Computed values

* La2IrPt3Sb4 [P-4m2]: DFT-r2SCAN Drude plasma energy ħΩ_p 3.43 eV, Fermi velocity vF (rms) 5.29 ×10⁵ m/s, ρ0 × λ 23.6 ×10⁻¹⁶ Ω m², minimum plasma energy ħω_p 2.64 eV, maximum Drude plasma frequency 3.76 eV, product of bulk resistivity and mean free path (ρ0λ) along the optimal axis 19.3 ×10⁻¹⁶ Ω m²